ordered InP<sub>0.5</sub>As<sub>0.25</sub>Sb<sub>0.25</sub> (R3m, no. 160), Mg at the In position (Mg<sub>In</sub>) (next to 3 P and 1 Sb), 1 in every 16 substituted by GGA-PBE (remark: doubtful: the moment doesn't fit the electron count, so bands are partly filled on this k-mesh) -> total magnetic moment per cell 0.630 Bohr magnetons, highest spin magnetic moment among all atomic sites 0.058 Bohr magnetons